Task: estimate the AM05 result for PbCdTe$_{2}$ in R$\bar{3}$m (remark: doubtful).
Answer: DOS within ~0.2 eV of E$_{F}$ 0.098 states/eV per atom

Task: estimate the LDA result for a sheet of scacchite (MnCl2) in R-3m (3 layers) (remark: not the ground state).
Answer: E$_{vac}$ − E$_{VBM}$ 6.31 eV